When Zn3GeO5 (space group R-3m, rhombohedral) is calculated with r²SCAN, the computed direct gap E_g^dir is 1.85 eV.
When ScVWO7 (space group C2/m, monoclinic) is calculated with r2SCAN+rVV10, the computed direct gap E_g^dir is 3.10 eV.